r2SCANh predicts that LiNbWO6 in R3 (remark: without LO-TO splitting) has a highest-frequency Γ mode without LO–TO splitting of 892 cm^-1.
r2SCANh gives ScSbS3 in Pnma (remark: without LO-TO splitting) a highest-frequency Γ mode without LO–TO splitting of 375 cm^-1.
r2SCANh gives NaNbO3 in R-3 (remark: without LO-TO splitting) a highest-frequency Γ mode without LO–TO splitting of 825 cm^-1.
r2SCAN gives Sc2TiO5 in Cmcm (remark: without LO-TO splitting) a highest-frequency Γ mode without LO–TO splitting of 783 cm^-1.
r2SCAN gives ZnAl2TiN4 in Pmn2_1 (remark: without LO-TO splitting) a highest-frequency Γ mode without LO–TO splitting of 788 cm^-1.
r2SCANh gives La2InN3 in C2/c (remark: without LO-TO splitting) a highest-frequency Γ mode without LO–TO splitting of 728 cm^-1.
r2SCAN+rVV10 gives InSb3S6 in C2/m (remark: without LO-TO splitting) a highest-frequency Γ mode without LO–TO splitting of 287 cm^-1.
r2SCAN gives LiCuAl7O14H5 in R3m (remark: without LO-TO splitting) a highest-frequency Γ mode without LO–TO splitting of 1983 cm^-1.
r2SCAN+U predicts that MgNiO2 in P4/mmm (remark: without LO-TO splitting) has a highest-frequency Γ mode without LO–TO splitting of 523 cm^-1.
r2SCAN+U predicts that TiVO4 in I41md (remark: without LO-TO splitting) has a highest-frequency Γ mode without LO–TO splitting of 819 cm^-1.
r2SCAN gives LiYMgWN4 in I-4 (remark: without LO-TO splitting) a highest-frequency Γ mode without LO–TO splitting of 898 cm^-1.
HSE06 gives BaWNF5 in Pmn2_1 (remark: without LO-TO splitting) a highest-frequency Γ mode without LO–TO splitting of 1019 cm^-1.